r2SCAN+rVV10 run on TiBa2S4 (010) surface (space group Pnma) finished: surface energy σ = 0.48 J/m^2
r²SCAN run on Sc2Tb (01-15) surface (space group R-3m) finished: surface energy σ = 1.13 J/m^2
r²SCAN run on Co3W3N (110) surface (space group Fd-3m) finished: surface energy σ = 2.95 J/m^2
r²SCAN run on Nb3O (space group R-3c), (10-14) surface finished: surface energy σ = 2.09 J/m^2